First-principles data

VASP (PBEsol with hybrid band edges) predicts that GaSb doped to 10^19.38 cm⁻³ with zinc, grown at 700 °C in 10^−1 bar of hydrogen with the anion chemical potential a fraction 0.58 of the way from the anion-poor to the anion-rich limit, and subsequently annealed at 450 °C has a log₁₀ of the valence-band hole concentration in cm⁻³ of 19.38, a log10 of the solubility limit in cm⁻³ of 20.36 and a μ − μ_sat of -0.493 eV.
hybrid DFT (HSE06) predicts that delafossite CuScO2 (space group R-3m) has a ΔH_f of -2.5 eV atom⁻¹.
PBE perturbation theory with r2SCAN-D4 force constants gives Zn ZIF with CH3 at position 2 and F at 4 and 5 an ε(0) of 2.14.
VASP (PBEsol, Makov-Payne) predicts that threefold vacancy beside Si and Mg in ZrO2 at Δμ(O) = −3 eV has a lattice relaxation energy for the first electron of 1.37 eV, an optical depth of the first trapped electron of 1.63 eV, a correlation energy (U) of -0.355 eV and a binding energy of 2.19 eV.